LAK ΔSCF on r2SCAN geometries run on amorphous phase of In-Ga-Zn-O with 2:1:3 cation stoichiometry, Zn atom (neighbours O at 1.91, 1.94, 2.00 and 2.03 Å; nearest metal Ga at 2.90 Å; 2.27 Å from the defect) at an O vacancy (charge +2; the missing O was bonded to 1 In and 2 Zn; nearest metals Zn at 2.2 Å, Zn at 2.3 Å, In at 2.4 Å, Zn at 3.1 Å and In at 3.1 Å) (remark: not checked against measurements; a learned potential made the glass; without the cell's charged background, about 0.2 eV higher per unit of positive charge) finished: core-level Zn 2p binding-energy shift (relative to its element's mean in the defect-free film) = 0.12 eV
G0W0 from r2SCAN + r2SCAN relaxation energies run on cubic SrTiO3 (Pm-3m), Cu on Sr's site (remark: less sure for a partly filled d or f shell; the host's gap is unsure; a doubtful quasiparticle; not converged with the cell's size; not checked against measurements) finished: transition level above valence band (0/-1) = 2.69 eV
harmonic transition-state theory on r2SCAN+rVV10//rev-vdW-DF2 run on reaction N2H4* → 2 NH2* on N-terminated ε-TaN(10-11) (remark: the same calculation in rev-vdW-DF2 missed its lab check on barriers) finished: log10 of the forward rate constant in s⁻¹ (200 °C) = 10.5, log10 of the forward rate constant in s⁻¹ (300 °C) = 11.0, log10 of the forward rate constant in s⁻¹ (400 °C) = 11.4, log10 of the backward rate constant in s⁻¹ (300 °C, per site at unit coverages) = -24.9, log10 of the reaction probability per collision from the gas (300 °C) = 0.0
B2GP-PLYP-D3(BJ)//ωB97X-D3(BJ) run on gas-phase dissociative electron attachment e⁻ + SiH2(OSiMe3) → SiH(OSiMe3) + H⁻ (remark: not checked against measurements) finished: thermochemical threshold energy at 0 K = 1.92 eV
LAK run on interstitial O in a metal/insulator/metal stack of amorphous SiO₂ between Mo(110) electrodes, with 1.8 more O per nm², 7.6 Å from the electrode surface plane at interface 1, inside amorphous SiO₂, 8.9×10¹³ cm⁻² (remark: one site in one model; the defect moves or rebonds away from this site; includes another atom's leaving its site) finished: charge state at the electrode's Fermi level = -2 e, number of Bader electrons that the electrode gains from the defect = -0.97, Bader charge of the O atom = -1.70 e
HSE06 ΔSCF on r2SCAN geometries run on amorphous InGaZnO₄ with a low mass density of 5.24 g cm⁻³, Ga atom (neighbours O at 1.82, 1.83 and 1.86 Å; H at 1.62 Å; nearest metal Ga at 3.06 Å; 1.62 Å from the defect) at an O vacancy holding two H (charge +2; as one H on metal and a hydroxyl; the missing O was bonded to 2 In and 1 Ga; nearest metals Ga at 1.8 Å, In at 2.3 Å, In at 2.4 Å, Ga at 3.2 Å and In at 3.4 Å) (remark: not checked against measurements; a learned potential made the glass; without the cell's charged background, about 0.2 eV higher per unit of positive charge) finished: core-level Ga 2p binding-energy shift (relative to its element's mean in the defect-free film) = 0.46 eV
scalar-relativistic LDA run on isolated Sn⁰–W⁰ atom pair, lowest electronic state obtained, classical binary collision, repulsive part of the potential only, energy in the centre-of-mass frame (remark: not checked against measurements) finished: momentum-transfer cross section (at 100 eV) = 5.49 Å², momentum-transfer cross section (at 300 eV) = 3.57 Å², momentum-transfer cross section (at 1000 eV) = 2.06 Å², momentum-transfer cross section (at 3000 eV) = 1.16 Å²
r2SCAN meta-GGA run on amorphous In-Ga-Zn oxide (In:Ga:Zn = 5:1:6), In atom (bonded to 6 O at 2.11 to 2.29 Å), defect-free, quenched sample 2 (remark: such values missed their lab check, which had only other elements; a learned potential made the glass) finished: quadrupole coupling C_Q of ¹¹⁵In = -110 MHz, field-gradient asymmetry η = 0.16
r2SCAN meta-GGA run on 4H-SiC, hydrogen–scandium defect pair (Hᵢ–Sc_Si), 4H polytype, charge -2, Cs symmetry, atom: the defect's H, with 3 Si, 1 Sc and 3 C as neighbours finished: single-atom (Einstein) wavenumber (stiffest axis, with all other atoms held) = 1677 cm-1, single-atom (Einstein) wavenumber (middle axis, with all other atoms held) = 1295 cm-1, single-atom (Einstein) wavenumber (softest axis, with all other atoms held) = 1240 cm-1
collision theory for hard spheres 5 Å across run on vapor-phase conversion of InF₃ and Al(CH₃)₃ into In(CH₃)F₂ and Al(CH₃)₂F by exchange of ligands (remark: not checked against measurements; no saddle was found, and the real rate may be far lower; the pair may be trapped as a complex) finished: log10 of an upper bound on the rate constant in cm³ molecule⁻¹ s⁻¹ (100 °C, high-pressure limit) = -9.5, log10 of an upper bound on the rate constant in cm³ molecule⁻¹ s⁻¹ (200 °C, high-pressure limit) = -9.5, log10 of an upper bound on the rate constant in cm³ molecule⁻¹ s⁻¹ (300 °C, high-pressure limit) = -9.4, log10 of an upper bound on the rate constant in cm³ molecule⁻¹ s⁻¹ (400 °C, high-pressure limit) = -9.4
scalar-relativistic r2SCAN run on isolated As⁰–Cs⁰ atom pair, lowest state identified, negative values mean the cesium end is negative finished: dipole moment (0.3 Å apart) = -0.97 D, dipole moment (0.35 Å apart) = 1.16 D, dipole moment (0.4 Å apart) = -0.03 D, dipole moment (0.45 Å apart) = -1.83 D, dipole moment (0.5 Å apart) = -2.31 D, dipole moment (0.6 Å apart) = 1.06 D
PBEsol on rescaled r2SCAN geometries run on MoSi2 (I4/mmm), free-standing 0.68 nm thick (110) film, 3 atomic layers (remark: not checked against measurements) finished: excess energy over the bulk crystal (0 K) = 0.592 eV/atom, excess energy per nominal surface area (0 K) = 2.42 J/m²
HSE06//r2SCAN+rVV10 run on hydroxylated monoclinic ZrO2(-111), with 4.5 bridging OH per nm², after replacing 3.0 OH per nm² by Cl, reaction OH(surface) + HCl(g) → Cl(surface) + H2O(g), 1.33 nm² cell (remark: not checked against measurements) finished: mean reaction energy (from zero up to this coverage) = -0.49 eV, mean reaction energy (from 1.5 per nm² up to this coverage) = -0.35 eV
r2SCAN meta-GGA run on Pt (Fm-3m), Cl trapped at a vacancy, vacancies in equilibrium, under 1 bar each of HCl and H2, if no compound forms (remark: not checked against measurements; run without spin, though r2SCAN would give the crystal moments) finished: log10 of the solubility in Cl atoms per host atom (100 °C) = -52.0, log10 of the solubility in Cl atoms per host atom (400 °C) = -30.5, log10 of the solubility in Cl atoms per host atom (800 °C) = -20.5
RPBE run on Ni, substitutional tungsten dopant (WNi) finished: local moment on the solute = -0.2 μB, change in the total moment from the defect = -4.7 μB
harmonic transition-state theory on optB88-vdW//rev-vdW-DF2 run on the reaction CH2CC* → CHCC* + H* on Ru(10-15) (remark: the same calculation in rev-vdW-DF2 missed its lab check on barriers) finished: log10 of the forward rate constant in s⁻¹ (200 °C) = 4.7, log10 of the forward rate constant in s⁻¹ (300 °C) = 6.3, log10 of the forward rate constant in s⁻¹ (400 °C) = 7.4, log10 of the backward rate constant in s⁻¹ (300 °C, per site at unit coverages) = 6.4